Calculated properties

3R-tantalum disulphide / optB88-vdW / density of electronic states g(E) within roughly 0.2 eV on either side of the Fermi level: 0.800 states/eV per atom / avg. Fermi velocity vF: 2.529 10⁵ m/s
Nb₂Al₃ in P4/m, using the Zr₂Al₃ cell parameters / optB88-vdW / density of electronic states g(E) within roughly 0.2 eV on either side of the Fermi level: 0.616 states/eV per atom
LuIrSi₃ in I4mm / DFT-HSE06 / density of electronic states g(E) within roughly 0.2 eV on either side of the Fermi level: 0.193 states/eV per atom
ordered W₀.₅Mo₀.₅O₂ in Cmmm, -1.5% [001] uniaxial strain / DFT-PBEsol / density of electronic states g(E) within roughly 0.2 eV on either side of the Fermi level: 0.268 states/eV per atom / ħω_p (directional average): 4.075 eV / direction-averaged ρλ: 16.56 10⁻¹⁶ Ω m² / strain energy per atom: 3.219 meV/atom / uniaxial stress (tension positive): -6.702 GPa
Sn₂PbSi in I4̄2d, +2% [110] uniaxial strain / DFT-r2SCAN / density of electronic states g(E) within roughly 0.2 eV on either side of the Fermi level: 0.051 states/eV per atom / strain energy per atom: 2.645 meV/atom / uniaxial stress (tension positive): 1.301 GPa
V3Fe in Pm-3n, -0.75% biaxial strain in the (001) plane / TM / density of electronic states g(E) within roughly 0.2 eV on either side of the Fermi level: 0.793 states/eV per atom / strain energy per atom: 1.925 meV/atom / mean in-plane stress σ∥ (positive = tensile): -3.098 GPa
Y₂AgGe in Amm2 / SCAN / density of electronic states g(E) within roughly 0.2 eV on either side of the Fermi level: 0.572 states/eV per atom / avg. Fermi velocity vF: 3.048 10⁵ m/s
ZrTaSnTe₆ in P3m1 / HSE06+D3(BJ) / density of electronic states g(E) within roughly 0.2 eV on either side of the Fermi level: 0.368 states/eV per atom / G_Hill: 25.87 GPa / Young's modulus (Voigt–Reuss–Hill average): 64.51 GPa / single-crystal elastic constant C11: 95.65 GPa / single-crystal elastic constant C12: 22.72 GPa / single-crystal elastic constant C13: 21.82 GPa
Ti₂Se in P6₃/mmc, using the Hf₂Se cell parameters / DFT-PBEsol / density of electronic states g(E) within roughly 0.2 eV on either side of the Fermi level: 0.821 states/eV per atom / ħω_p (directional average): 1.618 eV / basal-plane Drude plasma energy ħω_p: 1.884 eV / Drude plasma energy ħω_p along the c axis: 0.869 eV / direction-averaged ρλ: 31.46 10⁻¹⁶ Ω m² / ab-plane ρ × λ: 23.73 10⁻¹⁶ Ω m²
Ga₂AlN₂P in P3m1, -1% biaxial strain parallel to (112̄0) / DFT-PBEsol / density of electronic states g(E) within roughly 0.2 eV on either side of the Fermi level: 0.093 states/eV per atom / ħω_p (directional average): 2.182 eV / direction-averaged ρλ: 52.70 10⁻¹⁶ Ω m² / strain energy per atom: 2.506 meV/atom / mean in-plane stress σ∥ (positive = tensile): -2.906 GPa
YNi4Sn in Cmmm / WC / density of electronic states g(E) within roughly 0.2 eV on either side of the Fermi level: 0.763 states/eV per atom
dimanganese nitride (Mn₂N) in P6₃/mmc / DFT-PBEsol / density of electronic states g(E) within roughly 0.2 eV on either side of the Fermi level: 0.858 states/eV per atom